Ti$_{5}$Ru$_{2}$C$_{3}$ (R$\bar{3}$m, no. 166), neutral carbon vacancy (V$_\text{C}$) (site 1 of 2), 40-atom supercell, referenced to the pure elements by r2SCAN+SOC (remark: doubtful: it includes the strain energy of another functional's geometry) -> energy of formation 1.87 eV